First-principles data

r2SCAN+rVV10 run on C28H28CuN2O8 (P-1) finished: elastic modulus c24 = 1.6 GPa, elastic modulus c25 = -1.9 GPa, elastic modulus c26 = -4.4 GPa, elastic modulus c34 = -7.0 GPa, elastic modulus c35 = 2.1 GPa, elastic modulus c36 = 1.3 GPa
r2SCAN+U run on RaSrMnAmO6 (F-43m) finished: net magnetization = 0.0 μB per atom